Calculated properties

the reaction GaOF(g) + e⁻ → GaF(g) + O⁻(g) was studied in ωB97M-V//ωB97X-D3(BJ) (remark: not checked against measurements), where its thermodynamic threshold energy at 0 K equals 1.16 eV.
A N–B defect pair (Nᵢ–B_Ga) in alpha-gallium(III) nitride (charge -1, atom: N with 1 B at 1.44 Å, 1 N at 1.47 Å and 1 Ga at 2.00 Å, part of the defect) was studied in HSE06 ΔSCF on r2SCAN geometries (remark: such values missed their lab check), where its N 1s core-level shift relative to the perfect crystal equals -1.07 eV.
Within HSE06 ΔSCF, a Si atom (bonded to 1 O at 1.67 Å and 2 Si at 2.39 to 2.40 Å; 1.4 Å from the defect's centre; 0.6 Å into the Si0.75Ge0.25 from the interface) at an O vacancy (charge 0; 0.2 Å into the Si0.75Ge0.25 from the interface) in a stack of SiO₂ on Si₀.₇₅Ge₀.₂₅(001) pseudomorphic to Si (remark: atoms' shifts narrowly missed their lab check; one small model of the interface; the alloy is an ordered stand-in; the frozen core made Si's shifts 12% too large in test molecules) is found to have a shift in the silicon 2p core-electron binding energy from its mean inside the pristine Si₀.₇₅Ge₀.₂₅ of 1.34 eV.
the ionizing collision of an electron with a free HI molecule yielding I + H⁺ + 2e was studied in r2SCAN-D4//ωB97X-D3(BJ) (remark: not checked against measurements), where its thermodynamic threshold energy at 0 K equals 16.58 eV.
the rupture of the Si–N linkage of Si(NH₂)₂F–NHSiH₃ (a molecular model of silicon nitride) by HF and H₃O⁺ acting together in water (3 additional explicit water molecules, 1 M preassociated etchant, alternative associative pathway, not the lowest path found) was studied in DLPNO-CCSD(T)/CBS//B3LYP-D4 plus ωB97M-V/SMD solvation (remark: this method missed its lab check; ωB97M-V's Si-N barriers are far below those from measured etch rates), where its Gibbs free energy barrier at 25 °C (largest rise from the reactants or any preceding minimum) equals 30.2 kJ/mol.
A Ga atom (neighbours O at 1.78, 1.80 and 1.82 Å; nearest metal Ga at 2.55 Å; 1.87 Å from the defect) at an O vacancy (charge +1; the missing O was bonded to 3 Ga; nearest metals Ga at 1.9 Å, Ga at 1.9 Å, Ga at 2.2 Å, Ga at 2.9 Å and Zn at 3.4 Å) in amorphous InGaZnO4 (cooled at 3 K/ps) was studied in LAK on r2SCAN geometries (remark: a learned potential made the glass; this form is never the stable one in HSE06), where its s-channel spin population in the atom's projector augmented-wave sphere equals 0.014 electrons, its atomic p spin population (PAW sphere) equals 0.060 electrons and its d spin density integrated over the atom's PAW sphere equals 0.028 electrons.
Within r2SCAN-D4//ωB97X-D3(BJ), gaseous Ni(CO)2(PH3) (name: dicarbonyl(phosphine)nickel) (remark: not checked against measurements) is found to have an adiabatic electron affinity of 0.90 eV and a VDE of the anion of 0.92 eV.
Within PBEsol on rescaled r2SCAN geometries, interstitial N diffusion in nickel monoaluminide (space group No. 221) (remark: not checked against measurements) is found to have a classical energy barrier to three-dimensional migration (no ZPE) of 0.45 eV and a migration energy E_m for three-dimensional diffusion including r2SCAN ZPE of 0.44 eV.
Within r2SCAN+rVV10, a Ti atom (bonded to 4 Cl, and to Rh of the surface) of intact adsorbed TiCl4 on bare Rh(111) (coverage 1.01 per nm²) is found to have a minimum Ti–Cl bond length of 2.39 Å, a largest bond length d(Ti–Cl) of 2.46 Å, a d(Ti–Rh_surf) of 2.12 Å and a height relative to the topmost heavy atom of the surface before adsorption of 2.1 Å.
A surface Ru atom (bonded to O and 9 Ru, and to Cl of the adsorbate; 1.1 Å below the adsorbate-free surface's top heavy atom; one of 3 alike) beside reacted ClF3 (split into Cl (on Ru) and 3 × F (on Ru)) on (2×2)-O/Ru(0001) (0.25 ML, hcp hollow) (surface coverage 0.99 nm⁻²) was studied in r2SCAN on r2SCAN+rVV10 geometries (remark: other products may be lower), where its ground-state q_Bader(Ru) equals 0.38 e and its QTAIM charge of Ru in the presence of the core hole, including the hole's charge equals 0.05 e.
polar orthorhombic (Pca21) HfO₂ with Ce on 12.5% of the cation sites ((111) film, +2% epitaxial strain, one Hf₂₈Ce₄O₆₄ SQS supercell) was studied in r2SCAN+rVV10, where its average Bader charge of Ce equals 2.41 e, its average Bader charge of Hf equals 2.73 e and its average Bader charge of O equals -1.35 e.
a stack of pseudomorphic Si on Si0.75Ge0.25(001) (the stack's interface 1) was studied in TASK (remark: the same calculation in HSE06 missed its lab check), where its valence band offset (VBM of Si0.75Ge0.25 less that of Si) equals 0.14 eV.
An O atom (bonded to 1 In and 3 Zn; 2.96 Å from the defect) at interstitial H (charge -1; as H on metal; nearest metals Zn at 1.7 Å, Zn at 1.8 Å, Ga at 2.2 Å, Zn at 2.9 Å and Zn at 3.1 Å) in amorphous In-Ga-Zn oxide (In:Ga:Zn = 1:1:2) was studied in HSE06 on r2SCAN geometries (remark: such values missed their lab check; a learned potential made the glass; usually not the lowest form at this charge; includes a lasting rearrangement of the glass), where its C_Q (e²qQ/h) of ¹⁷O equals -1.73 MHz.
Within r2SCAN+rVV10, GeH₄ on clean Al(111) (coverage 0.91 × 10¹⁴ cm⁻², molecular state) is found to have a surface deformation energy of 0.00 eV, an adsorbate deformation energy of 0.00 eV, an interaction energy between the distorted adsorbate and distorted surface of -0.20 eV, a nonlocal vdW term of the adsorption energy of -0.12 eV, a ΔE_ZPE on adsorption of 0.01 eV and a maximum adsorbate vibrational wavenumber (harmonic approximation) of 2156 cm⁻¹.
the gas-phase ion-pair formation e⁻ + SnF2Br2 → SnF2Br⁺ + Br⁻ + e⁻ was studied in CCSD(T)//ωB97X-D3(BJ) (remark: not checked against measurements), where its thermodynamic threshold energy at 0 K equals 9.05 eV.
the reaction SiH2CH3* → CH3* + SiH2* on Si-terminated tetragonal MoSi2(112) was studied in harmonic transition-state theory on RPBE//rev-vdW-DF2 (remark: only an estimate, as no saddle converged), where its log10(k_1/s⁻¹), forward step, T = 200 °C equals 0.2, its log10(k_1/s⁻¹), forward step, T = 300 °C equals 2.3, its log10(k_1/s⁻¹), forward step, T = 400 °C equals 3.7 and its base-10 logarithm of the per-site reverse rate constant in s⁻¹ at 300 °C and unit coverages equals 1.0.
Within RPBE on rescaled r2SCAN geometries, a free-standing 1.9 nm thick (110) film of RuAl (space group Pm-3m) (9 atomic layers) (remark: functionals differ widely on its moments) is found to have a maximum atomic magnetic moment of 0.00 Bohr magnetons.
The reaction C (adatom) + Si (top layer) → C (top layer) + Si (adatom) (an adatom's exchange into the top layer) on clean (2×1)-reconstructed Si₀.₇₅Ge₀.₂₅(001) under −1.0% epitaxial strain, matched to Si (2.36 nm² surface cell) was studied in r2SCAN+rVV10 (remark: one random arrangement of the alloy), where its ΔE_ZPE of activation equals -0.03 eV and its zero-point vibrational energy (ZPVE) correction to the reaction energy equals -0.02 eV.
The reaction HfCl4 → HfCl3* + Cl* at a full inhibitor layer of CF3COOH (bound by CF3COOH → C2OF3* + O* + ½ H2; 3.4 per nm²) on clean (110) facet of W (at a gas pressure of 10 Pa, in a 1.48 nm² simulation cell) was studied in transition-state theory on optB88-vdW//r2SCAN+rVV10 (remark: not checked against measurements; from a constrained structure, not a true saddle; the product can fall back, so it assumes a further step that takes 1 s; with estimated vibrations), where its log10 of the net rate per site in s⁻¹ at 150 °C, ignoring competing reactions equals 3.3, its log10 of the net rate per site in s⁻¹ at 250 °C, ignoring competing reactions equals 0.1 and its log10 of the net rate per site in s⁻¹ at 350 °C, ignoring competing reactions equals -2.1.
Within r2SCAN-D4//PBE0-D3(BJ), the gas-phase reaction Be(OMe)2 → Be(OMe) + OMe (remark: not checked against measurements) is found to have a bond dissociation enthalpy (BDE) at 298 K of 472.5 kJ/mol.
gaseous IrMeF (name: fluoro(methyl)iridium) was studied in CCSD(T)//ωB97X-D3(BJ) (remark: not checked against measurements; a ground state's spin is unsure), where its first vertical ionization energy equals 9.18 eV, its AIE (cation rearranges) equals 8.41 eV, its vertical electron affinity (VEA) equals 1.77 eV and its anion vertical detachment energy (after anion rearrangement) equals 2.70 eV.
Interstitial C in monoclinic HfO2 (space group P21/c) (charge -1, spin 1/2, about C1 symmetry, nucleus: O with 3 Hf at 2.03 to 2.15 Å, 2.65 Å from the atom with the most spin) was studied in HSE06 (remark: this charge is never the stable one), where its isotropic hyperfine parameter a for ¹⁷O equals -14.4 MHz, its electron–nuclear dipolar coupling constant T for ¹⁷O (A∥ = A_iso + 2T) equals -5.93 MHz, its C_Q(¹⁷O) equals 1.10 MHz, its asymmetry of the EFG tensor equals 0.64, its Voronoi spin population of the atom equals 0.037 electrons and its net s-electron spin within the atom's projector augmented-wave sphere equals 0.002 electrons.
Ta at the Σ9 symmetric tilt GB in fcc Cu with boundary plane (221) and tilt axis [1-10] (dopant on Cu site, 2.61 dopant atoms/nm²) was studied in r2SCAN + Landauer transport (remark: this method missed its lab check on pure metals' clean boundaries; may not be converged), where its impurity-induced excess boundary resistance (resistance × area) equals 0.546 fΩ m², its RA product equals 0.795 fΩ m², its ⟨R⟩, average electron reflection probability equals 47.6 % and its ballistic Landauer conductance per unit area equals 0.5981 ×10¹⁵ S/m².
1/3[-12-10](10-10) slip in hafnium (space group No. 194) (2% in-plane biaxial tension (strain)) was studied in RPBE on r2SCAN geometries (remark: not checked against measurements), where its unstable stacking-fault energy, also relaxed sideways equals 430 mJ/m².